Calculated properties

Q: What does transition-state theory on rev-vdW-DF2//r2SCAN+rVV10 (no better than guessing on published processes) give for the initial uptake of trimethylaluminium after the inhibitor butanethiol (100 Pa; a full layer wherever it stays) on bare Cu(111) vs. a-SiO<sub>2</sub> (4.1 OH/nm²) (gas-phase precursor at a pressure of 10 Pa) (remark: this method missed its lab check on sticking probabilities; first steps on ideal surfaces, not a film's selectivity; one patch of a glass that a learned potential made; the limits are for a further step that takes 1 s or no time; the slab has a lower form; this approach missed its lab check on selectivity; uptake on Cu(111) is rough)?
A: The lower bound on log10(r<sub>uptake</sub> on Cu(111) / r<sub>uptake</sub> on SiO<sub>2</sub>) at 150 °C is -40.0, the lower bound on log10(r<sub>uptake</sub> on Cu(111) / r<sub>uptake</sub> on SiO<sub>2</sub>) at 250 °C is -33.3, the upper bound on log10 of the uptake-rate ratio, Cu(111) to SiO<sub>2</sub>, at 150 °C is -35.4 and the upper bound on log10 of the uptake-rate ratio, Cu(111) to SiO<sub>2</sub>, at 250 °C is -29.5.